orthorhombic thallium copper oxide TlCu₂O₂ (No. 74), temperature: 300 K by r²SCAN -> lattice contribution to the thermal conductivity parallel to a 4.5 W/m-K, lattice thermal conductivity along [010] 2.4 W/m-K, c-axis lattice thermal conductivity 2.5 W/m-K
monoclinic RbInP₂O₇ (No. 14), temperature: 300 K by r²SCAN -> lattice contribution to the thermal conductivity parallel to a 0.86 W/m-K, lattice thermal conductivity along [010] 0.91 W/m-K, c-axis lattice thermal conductivity 1.1 W/m-K
tetragonal YC2 (I4/mmm), at 600 K by r²SCAN (remark: metallic, and in good metals electrons carry most of the heat; by r2SCAN, their part is 51 W/(m K) at 300 K; the lattice part leaves out scattering by electrons, so may be too high) -> lattice contribution to the thermal conductivity parallel to a 9.6 W/m-K, lattice thermal conductivity along [010] 9.6 W/m-K, c-axis lattice thermal conductivity 26 W/m-K
orthorhombic Hf(SO₄)₂ (No. 62), temperature: 300 K by r²SCAN -> lattice thermal conductivity (kL) 1.5 W/m-K, lattice thermal conductivity without isotope scattering 1.5 W/m-K, lattice thermal diffusivity (D_lat) 0.66 mm²/s, heat-capacity-weighted anharmonic linewidth-to-frequency ratio in percent 3.1
Nd3Au3Sb4 (I-43d), at 300 K by r2SCAN+rVV10 -> lattice thermal conductivity (kL) 1.8 W/m-K, lattice thermal conductivity without isotope scattering 1.8 W/m-K, lattice thermal conductivity κL for 100 nm grains 1.1 W/m-K, lattice thermal diffusivity (D_lat) 1.1 mm²/s, CV per unit volume 1.61 MJ/(m³ K), heat-capacity-weighted anharmonic linewidth-to-frequency ratio in percent 1.3
monoclinic Sm₂(CN₂)₃ (No. 12), temperature: 600 K by r²SCAN -> lattice thermal conductivity (kL) 4.3 W/m-K, lattice thermal conductivity without isotope scattering 4.4 W/m-K, lattice thermal conductivity κL for 100 nm grains 3.5 W/m-K, lattice thermal diffusivity (D_lat) 1.7 mm²/s
hexagonal Ga₂P₃O₉F₃ (No. 176), temperature: 300 K by r²SCAN -> lattice contribution to the thermal conductivity parallel to a 1.4 W/m-K, lattice thermal conductivity along [010] 1.4 W/m-K, c-axis lattice thermal conductivity 3.3 W/m-K
SrCa(CO3)2 (Pmc21), at 300 K by r²SCAN -> lattice thermal conductivity (kL) 1.8 W/m-K, lattice thermal conductivity without isotope scattering 1.8 W/m-K, lattice thermal conductivity κL for 100 nm grains 1.6 W/m-K, lattice thermal diffusivity (D_lat) 0.81 mm²/s, heat-capacity-weighted anharmonic linewidth-to-frequency ratio in percent 3.3
Pd(SO4)2 (C2/m), at 300 K by r2SCAN+rVV10 -> lattice thermal conductivity (kL) 6.3 W/m-K, lattice thermal conductivity without isotope scattering 6.3 W/m-K, lattice thermal conductivity κL for 100 nm grains 5.0 W/m-K, lattice thermal diffusivity (D_lat) 3.1 mm²/s, heat-capacity-weighted anharmonic linewidth-to-frequency ratio in percent 1.3
cubic Ag₃Sn₂Si₃P₆ (No. 217), temperature: 300 K by r²SCAN -> lattice thermal conductivity (kL) 1.2 W/m-K, lattice thermal conductivity κL for 100 nm grains 0.94 W/m-K, lattice thermal diffusivity (D_lat) 0.65 mm²/s
monoclinic MgCoP₄O₁₂ (No. 15), temperature: 600 K by r2SCAN+U -> lattice contribution to the thermal conductivity parallel to a 1.5 W/m-K, lattice thermal conductivity along [010] 1.9 W/m-K, c-axis lattice thermal conductivity 1.5 W/m-K
trigonal CaMg₂(PO₄)₂ (No. 147), temperature: 600 K by r²SCAN -> lattice thermal conductivity (kL) 2.0 W/m-K, lattice thermal conductivity without isotope scattering 2.0 W/m-K, lattice thermal conductivity κL for 100 nm grains 1.9 W/m-K, lattice thermal diffusivity (D_lat) 0.75 mm²/s, heat-capacity-weighted anharmonic linewidth-to-frequency ratio in percent 4.6
monoclinic Pt(SO₄)₂ (No. 12), temperature: 300 K by r2SCAN+rVV10 -> lattice contribution to the thermal conductivity parallel to a 2.1 W/m-K, lattice thermal conductivity along [010] 0.68 W/m-K, c-axis lattice thermal conductivity 16 W/m-K
cubic yttrium gallium oxide Y₃Ga₅O₁₂ (No. 230), temperature: 300 K by r²SCAN -> lattice thermal conductivity (kL) 8.4 W/m-K, lattice thermal conductivity without isotope scattering 8.4 W/m-K, lattice thermal conductivity κL for 100 nm grains 4.2 W/m-K, lattice thermal diffusivity (D_lat) 3.1 mm²/s, CV per unit volume 2.73 MJ/(m³ K), heat-capacity-weighted anharmonic linewidth-to-frequency ratio in percent 1.8; vs experimental value: thermal conductivity = 9 W/(m K) (garnet, 298 K, undoped)
orthorhombic rubidium lithium vanadium oxide Rb₂LiVO₄ (No. 36), temperature: 300 K by r²SCAN -> lattice contribution to the thermal conductivity parallel to a 1.2 W/m-K, lattice thermal conductivity along [010] 0.72 W/m-K, c-axis lattice thermal conductivity 0.97 W/m-K
(H3O)2KAlF6 (Pa-3), at 300 K by r²SCAN -> lattice thermal conductivity (kL) 1.8 W/m-K, lattice thermal conductivity without isotope scattering 1.8 W/m-K, lattice thermal conductivity κL for 100 nm grains 1.6 W/m-K, lattice thermal diffusivity (D_lat) 0.79 mm²/s, heat-capacity-weighted anharmonic linewidth-to-frequency ratio in percent 3.6
monoclinic Sr₂BN₂I (No. 11), temperature: 600 K by r²SCAN -> lattice thermal conductivity along [010] 1.7 W/m-K
HfTa(PO4)3 (R3c), at 300 K by r²SCAN -> lattice thermal conductivity (kL) 1.4 W/m-K, lattice thermal conductivity without isotope scattering 1.4 W/m-K, lattice thermal conductivity κL for 100 nm grains 1.3 W/m-K, lattice thermal diffusivity (D_lat) 0.78 mm²/s, heat-capacity-weighted anharmonic linewidth-to-frequency ratio in percent 3.6
monoclinic BaMo₂O₂(P₂O₇)₂ (No. 14), temperature: 300 K by r2SCAN+U -> lattice thermal conductivity (kL) 1.3 W/m-K, lattice thermal conductivity without isotope scattering 1.3 W/m-K, lattice thermal conductivity κL for 100 nm grains 1.2 W/m-K, lattice thermal diffusivity (D_lat) 0.66 mm²/s, heat-capacity-weighted anharmonic linewidth-to-frequency ratio in percent 2.3
dwornikite (NiSO₄·H₂O), temperature: 300 K by r2SCAN+U -> lattice thermal conductivity (kL) 5.8 W/m-K, lattice thermal conductivity without isotope scattering 5.9 W/m-K, lattice thermal conductivity κL for 100 nm grains 4.4 W/m-K, lattice thermal diffusivity (D_lat) 2.4 mm²/s, heat-capacity-weighted anharmonic linewidth-to-frequency ratio in percent 1.8
cubic NiPt(CN)₆ (No. 225), temperature: 300 K by r²SCAN -> lattice thermal conductivity (kL) 8.8 W/m-K, lattice thermal conductivity without isotope scattering 8.9 W/m-K, lattice thermal conductivity κL for 100 nm grains 6.4 W/m-K, lattice thermal diffusivity (D_lat) 6.2 mm²/s, heat-capacity-weighted anharmonic linewidth-to-frequency ratio in percent 1.2
CaH2P2O7 (C2/c), at 600 K by r²SCAN -> lattice thermal conductivity (kL) 2.1 W/m-K, lattice thermal conductivity without isotope scattering 2.1 W/m-K, lattice thermal conductivity κL for 100 nm grains 1.9 W/m-K, lattice thermal diffusivity (D_lat) 0.79 mm²/s, heat-capacity-weighted anharmonic linewidth-to-frequency ratio in percent 5.5
hexagonal CsCa(CO₃)F (No. 189), temperature: 300 K by r²SCAN -> lattice thermal conductivity (kL) 1.9 W/m-K, lattice thermal conductivity without isotope scattering 2.0 W/m-K, lattice thermal conductivity κL for 100 nm grains 1.7 W/m-K, heat-capacity-weighted anharmonic linewidth-to-frequency ratio in percent 2.7
SmCu3Fe4O12 (Im-3), at 600 K by r2SCAN+U -> lattice thermal conductivity (kL) 3.9 W/m-K, lattice thermal conductivity κL for 100 nm grains 2.9 W/m-K, lattice thermal diffusivity (D_lat) 1.0 mm²/s
tetragonal platinum tin oxide PtSnO₄ (No. 109), temperature: 300 K by r²SCAN -> c-axis lattice thermal conductivity 28 W/m-K
monoclinic K₆Si₂O₇ (No. 14), temperature: 300 K by r²SCAN -> lattice thermal conductivity (kL) 1.1 W/m-K, lattice thermal conductivity without isotope scattering 1.1 W/m-K, lattice thermal conductivity κL for 100 nm grains 0.98 W/m-K, lattice thermal diffusivity (D_lat) 0.55 mm²/s, heat-capacity-weighted anharmonic linewidth-to-frequency ratio in percent 5.5
triclinic CaB₄O₆F₂ (No. 2), temperature: 300 K by r²SCAN -> lattice contribution to the thermal conductivity parallel to a 3.0 W/m-K, lattice thermal conductivity along [010] 3.3 W/m-K, c-axis lattice thermal conductivity 1.4 W/m-K
triclinic Dy₂Zn(SO₄)₂(TeO₃)₂ (No. 2), temperature: 300 K by r²SCAN -> lattice thermal conductivity (kL) 2.0 W/m-K, lattice thermal conductivity without isotope scattering 2.1 W/m-K, lattice thermal conductivity κL for 100 nm grains 1.7 W/m-K, lattice thermal diffusivity (D_lat) 0.94 mm²/s, heat-capacity-weighted anharmonic linewidth-to-frequency ratio in percent 2.5
La3AuO6 (P2/m), at 300 K by r²SCAN -> lattice thermal conductivity (kL) 2.8 W/m-K, lattice thermal conductivity without isotope scattering 2.8 W/m-K, lattice thermal conductivity κL for 100 nm grains 2.3 W/m-K, lattice thermal diffusivity (D_lat) 1.2 mm²/s, heat-capacity-weighted anharmonic linewidth-to-frequency ratio in percent 4.3
quadruple perovskite CaCu₃Mn₄O₁₂ (No. 204), temperature: 300 K by r2SCAN+U -> lattice thermal conductivity (kL) 17 W/m-K, lattice thermal conductivity κL for 100 nm grains 9.5 W/m-K, lattice thermal diffusivity (D_lat) 5.3 mm²/s, percent of heat-carrying phonon scattering due to four-phonon processes 5, 100 × κC/(κP + κC) 4
monoclinic KNiGa₂(PO₄)₃·2H₂O (No. 15), temperature: 300 K by r2SCAN+U -> lattice contribution to the thermal conductivity parallel to a 1.5 W/m-K, lattice thermal conductivity along [010] 1.1 W/m-K
orthorhombic PbB₅O₇F₃ (No. 36), temperature: 300 K by r²SCAN -> lattice contribution to the thermal conductivity parallel to a 1.8 W/m-K, lattice thermal conductivity along [010] 0.66 W/m-K, c-axis lattice thermal conductivity 1.8 W/m-K